Task: estimate the DFT-HSE06 result for a (001) film of Rh3Ni4 (about 12 Å thick ({100} on the underlying cubic axes), with Ir for the outermost Rh).
Answer: net moment 0.96 μB per atom

Q: What does DFT-HSE06 give for strontium lutetium fluoride (SrLuF₅) (C2/c)?
A: The energy of formation is -4.19 eV per atom.

Task: estimate the HSEsol result for the (010) surface of CdSnO3 (P21/m) (9.8 Å film).
Answer: electron affinity 4.61 eV

Task: estimate the DFT-r2SCAN result for BeZnSi₂P₄ (I-4).
Answer: lattice constant a 5.243 Å and lattice constant c 10.34 Å